Computed values

| Formula | Case | Method | Remark | Electric quadrupole coupling constant C_Q of the O-17 nucleus [MHz] |
|---|---|---|---|---|
| amorphous-phase InGaZnO4 | O atom (bonded to 1 In and 3 Zn; 3.08 Å from the defect) at interstitial H (charge +1; as a hydroxyl; nearest metals Ga at 2.5 Å, In at 2.6 Å, In at 2.7 Å, In at 2.9 Å and Ga at 2.9 Å) | LAK on r²SCAN geometries | such values missed their lab check; a learned potential made the glass; includes a lasting rearrangement of the glass | -0.96 |